Computed values

formula	system	theory	remark	electronic contribution to the reaction energy [eV]	ΔG$_{rxn}$ (200 °C, each gas at 1 bar) [eV]	ΔG$_{rxn}$ (300 °C, each gas at 1 bar) [eV]	ΔG$_{rxn}$ (400 °C, each gas at 1 bar) [eV]
reaction MoO2Cl2(g) + 3/2 HCHO(g) → Mo(s) + 3/2 CO2(g) + 2 HCl(g) + 1/2 H2O(g)	-	rev-vdW-DF2	this method missed its lab check, putting depositions too far uphill	-0.03	-0.84	-1.00	-1.16
reaction Ru(C6H6)(chd)(g) + 31/2 O2(g) → Ru(s) + 12 CO2(g) + 7 H2O(g)	chd: 1,3-cyclohexadiene	r2SCAN+rVV10//rev-vdW-DF2	this method missed its lab check, putting depositions too far uphill	-64.53	-65.61	-65.93	-66.25